DFT results

Cu$_{4}$AuGd (F$\bar{4}$3m, cubic), neutral C at an interstitial site, 24-atom cell by DFT (PBEsol) -> largest atomic shift in the host crystal 0.379 Å